DFT results

ZnF2(110) with one added ZnF2 unit, ligand transfer F* + BCl3 → Cl* + BFCl2, which hands Cl to the added Zn atom (originally bonded to 5 F), 1.65 nm² cell by HSE06-D3(BJ)//r2SCAN+rVV10 (remark: not checked against measurements) → E_ads of the reactant prior to reaction (more negative = stronger binding) -1.54 eV, reaction energy with products still adsorbed, relative to the separated reactants -1.48 eV, energy of reaction from isolated reactants to desorbed products, with the surface in its most stable structure found -1.07 eV
fluorinated bixbyite In₂O₃(111), F areal density 3.4 × 10¹⁴ cm⁻², ligand transfer F* + Zn(CH3)2 → CH3* + ZnF(CH3), which hands CH3 to a top In atom (originally bonded to 3 O and 3 F), 1.78 nm² supercell by RPBE//r2SCAN+rVV10 (remark: not checked against measurements; the reagent may bind far more strongly at the surface's O) → E_ads of the reactant prior to reaction (more negative = stronger binding) 0.39 eV